Computed values

We ran r²SCAN on Ca2HfRuO6 in P21/c and found that its Vzz at the Ca nucleus is -2.11 ×10²¹ V/m², its Ca quadrupolar asymmetry parameter ηQ is 0.06, its magnitude of CQ(Ca) is 2.08 MHz, its highest pure quadrupole resonance frequency of calcium is 0.446 MHz, its Vzz at the Hf nucleus is -4.88 ×10²¹ V/m² and its Hf quadrupolar asymmetry parameter ηQ is 0.87. When TaNb3Zn8 in P3m1 is calculated with r²SCAN, the Vzz at the Ta nucleus is -3.38 ×10²¹ V/m², the Ta quadrupolar asymmetry parameter ηQ is 0.00, the magnitude of CQ(Ta) is 259 MHz and the highest pure quadrupole resonance frequency of tantalum is 55.6 MHz.